Simulation summary

With transition-state theory on r²SCAN+rVV10, we obtain for aniline adsorbed on amorphous SiO2 surface bearing 4.1 OH groups per nm² (supercell area 1.45 nm², p_gas = 10 Pa) (remark: not checked against measurements; one patch of a glass that a learned potential made; the slab has a lower form) a log10 of the equilibrium fractional coverage by the intact molecule, ignoring reactions (250 °C) of -3.1.

Calculations on Hf(NO3)4 adsorbed on amorphous Al2O3 with 7.2 OH per nm² (1.11 nm² cell, gas at 10 Pa) with transition-state theory on ωB97M-V//r²SCAN+rVV10 (remark: not checked against measurements; includes a surface proton's move; one patch of a glass that a learned potential made; the slab has a lower form) yield a log10 of the equilibrium fractional coverage by the intact molecule, ignoring reactions (250 °C) of 0.0.

Calculations on butylphosphonic acid adsorbed on Ru(0001) (clean surface) (supercell area 1.01 nm², p_gas = 10 Pa) with transition-state theory on r²SCAN+rVV10 yield a log10 of the equilibrium fractional coverage by the intact molecule, ignoring reactions (250 °C) of 0.0.

With transition-state theory on rev-vdW-DF2//r²SCAN+rVV10, we obtain for MoCl5 adsorbed on a full inhibitor layer of acetic acid (bound by AcOH → C2H3O* + O* + ½ H2; 3.9 per nm²) on Mo(110) (clean surface) (supercell area 1.54 nm², p_gas = 10 Pa) (remark: not checked against measurements; with estimated vibrations) a log10 of the equilibrium fractional coverage by the intact molecule, ignoring reactions (400 °C) of -1.7.

Calculations on (cyclopentadienyl)tris(dimethylamido)hafnium adsorbed on a full inhibitor layer of acetic acid (bound by AcOH → C2H3O2* + ½ H2; 6.7 per nm²), less one molecule per cell, on Cu(111) (clean surface) (supercell area 1.48 nm², p_gas = 10 Pa) with transition-state theory on rev-vdW-DF2//r²SCAN+rVV10 (remark: not checked against measurements; with estimated vibrations) yield a log10 of the equilibrium fractional coverage by the intact molecule, ignoring reactions (250 °C) of -11.4.

Calculations on GeH4 adsorbed on amorphous HfO2 surface bearing 6.7 OH groups per nm² (supercell area 1.19 nm², p_gas = 10 Pa) with transition-state theory on HSE06-D3(BJ)//r²SCAN+rVV10 (remark: not checked against measurements; one patch of a glass that a learned potential made) yield a log10 of the equilibrium fractional coverage by the intact molecule, ignoring reactions (250 °C) of -5.5.

Calculations on tricarbonyl(trimethylenemethane)ruthenium adsorbed on a full inhibitor layer of CF3COOH (bound by CF3COOH + NH2* → C2O2F3* + NH3; 3.4 per nm²) on amorphous Si3N4 film surface with NH2 and NH site densities of 4.3 and 4.3 nm⁻², respectively (supercell area 1.16 nm², p_gas = 10 Pa) with transition-state theory on optB88-vdW//r²SCAN+rVV10 (remark: not checked against measurements; one patch of a glass that a learned potential made; the slab has a lower form; with estimated vibrations) yield a log10 of the equilibrium fractional coverage by the intact molecule, ignoring reactions (250 °C) of -7.3.

With transition-state theory on HSE06-D3(BJ)//r²SCAN+rVV10, we obtain for MoCl5 adsorbed on a full inhibitor layer of butylphosphonic acid (bound by BuPO3H2 + OH* → PC4H10O3* + H2O; 3.4 per nm²), less one molecule per cell, on amorphous TiO2 with 4.1 OH per nm² (1.46 nm² cell, gas at 10 Pa) (remark: not checked against measurements; one patch of a glass that a learned potential made; the reference layer relaxed to a lower form; with estimated vibrations) a log10 of the equilibrium fractional coverage by the intact molecule, ignoring reactions (400 °C) of -5.4.

Calculations on tricarbonyl(2,3-dimethylbutadiene)ruthenium adsorbed on a full inhibitor layer of trimethoxy(propyl)silane (bound by Si(nPr)(OMe)3 → SiC5H13O2* + CH3O*; 1.7 per nm²), less one molecule per cell, on bare TiN(100) (1.78 nm² cell, gas at 10 Pa) with transition-state theory on optB88-vdW//r²SCAN+rVV10 (remark: not checked against measurements; with estimated vibrations) yield a log10 of the equilibrium fractional coverage by the intact molecule, ignoring reactions (250 °C) of -1.0.

With transition-state theory on rev-vdW-DF2//r²SCAN+rVV10, we obtain for (cyclopentadienyl)trimethoxohafnium adsorbed on a full inhibitor layer of aniline (bound by aniline → C6H6N* + ½ H2; 2.0 per nm²) on W(110) (clean surface) (supercell area 1.48 nm², p_gas = 10 Pa) (remark: not checked against measurements; with estimated vibrations) a log10 of the equilibrium fractional coverage by the intact molecule, ignoring reactions (250 °C) of -6.5.

Calculations on Si3H8 adsorbed on Si(100)-(2×1), with one H on each dimer atom (1.18 nm² cell, gas at 10 Pa) with transition-state theory on r²SCAN+rVV10 (remark: not checked against measurements) yield a log10 of the equilibrium fractional coverage by the intact molecule, ignoring reactions (250 °C) of -9.5.

Calculations on HfCl4 adsorbed on a full inhibitor layer of (dimethylamino)trimethylsilane (bound by SiMe3(NMe2) + H* → SiC3H9* + C2H7N; 3.4 per nm²) on amorphous InGaZnO4 with 6.9 OH per nm² (1.16 nm² cell, gas at 10 Pa) with transition-state theory on optB88-vdW//r²SCAN+rVV10 (remark: not checked against measurements; one patch of a glass that a learned potential made; the slab has a lower form; with estimated vibrations) yield a log10 of the equilibrium fractional coverage by the intact molecule, ignoring reactions (250 °C) of -8.7.